| Formula | Space group | Method | Result |
|---|---|---|---|
| BaO6TeZr | P-31c | MPB, on r2SCAN with the gap of HSE06 | minimum pitch between two waveguides at 633 nm 1391 nm |
| Sc2TeY (130) surface | Cmcm | r2SCAN+rVV10 | vacuum work function 3.3 eV |
| Ga3MgPt3 | R3m | r²SCAN | ΔEf -0.7 eV per atom |
| OSc4Zr (01-12) surface | R-3m | r²SCAN | vacuum work function 3.5 eV |
| Ca2CuPd2 | Immm | r²SCAN | compression modulus 73 GPa |
| Co9MnVW | R3m | r²SCAN | ΔEf 0.1 eV per atom |
| Ba2Sb2Zn | Ibam | r2SCAN+rVV10 | compression modulus 37 GPa |
| Ir2Ru | P-3m1 | Ziman's formula (on r2SCAN's electron-phonon coupling, with PBEsol's spin-orbit correction) | temperature coefficient of the phonon-limited resistivity at 300 K (r2SCAN, with any spin-orbit correction) 0.368 % per K |